1. lanthanum indate [Imma]: r2SCAN absolute value of the nuclear quadrupole coupling constant of indium 73.1 MHz, frequency of the uppermost In NQR line 11.2 MHz
2. LiInZrS4 [Imma]: r2SCAN absolute value of the nuclear quadrupole coupling constant of indium 163 MHz, frequency of the uppermost In NQR line 27.0 MHz, electric field gradient (EFG) V_zz at zirconium nuclei 1.07 ×10²¹ V/m², η_Q(Zr) 0.08, absolute value of the nuclear quadrupole coupling constant of zirconium 4.57 MHz, frequency of the uppermost Zr NQR line 1.37 MHz
3. K2LiLuAs2 [Ibam]: r2SCAN+rVV10 absolute value of the nuclear quadrupole coupling constant of lithium 0.080 MHz, frequency of the uppermost Li NQR line 0.041 MHz, electric field gradient (EFG) V_zz at lutetium nuclei 13.7 ×10²¹ V/m², η_Q(Lu) 0.75, absolute value of the nuclear quadrupole coupling constant of lutetium 1158 MHz, frequency of the uppermost Lu NQR line 233 MHz
4. ZrPdSb [Pnma]: r2SCAN absolute value of the nuclear quadrupole coupling constant of palladium 30.0 MHz, frequency of the uppermost Pd NQR line 8.55 MHz, electric field gradient (EFG) V_zz at antimony nuclei 11.4 ×10²¹ V/m², η_Q(Sb) 0.57, absolute value of the nuclear quadrupole coupling constant of antimony 150 MHz, frequency of the uppermost Sb NQR line 42.6 MHz